* trigonal AcLiSbH (P3m1, #156): DFT-HSE06 (remark: without LO-TO splitting) top zone-centre optical mode 754 cm^-1